## fergusonite LaNbO4 [C2/c, monoclinic]
SevenNet-0 (machine-learned potential) results
remark: doubtful
formation enthalpy: -3.14 eV/atom

## NbRuAgAl [I-4m2, tetragonal]
PET-OMat-S (machine-learned potential) results
formation enthalpy: -0.01 eV/atom

## LiAlSi [F-43m, cubic]
PBEsol+D3(BJ) results
formation enthalpy: -0.22 eV/atom

## ordered Ta0.5Nb0.5Mo [Cmm2, orthorhombic]
DFT-LDA results
remark: doubtful: it includes the strain energy of another functional's geometry
formation enthalpy: -0.07 eV/atom

## Na4H3I [Pm-3m]
DFT (PBEsol) results
formation enthalpy: -0.30 eV/atom

## La2Bi [I4/mmm, tetragonal]
r2SCAN+rVV10 results
remark: doubtful: it includes the strain energy of another functional's geometry
formation enthalpy: -0.91 eV/atom

## Hf2CP [R3m, rhombohedral]
SevenNet-0 (machine-learned potential) results
formation enthalpy: -0.56 eV/atom

## ScAuSn [P63/mmc, hexagonal]
DFT (PBEsol) results
formation enthalpy: -0.66 eV/atom

## Nb2CSn MAX phase [P63/mmc]
r2SCAN meta-GGA results
formation enthalpy: -0.51 eV/atom

## AlB2-type HfB2 [P6/mmm]
DFT (PBEsol) results
formation enthalpy: -1.09 eV/atom
measured: formation enthalpy = -80 kcal/mol (298 K)

## NaNGeO [R3m]
revPBE results
formation enthalpy: -0.09 eV/atom

## BaSn2Sb2 [P-3m1, trigonal]
DFT (PBEsol) results
formation enthalpy: -0.37 eV/atom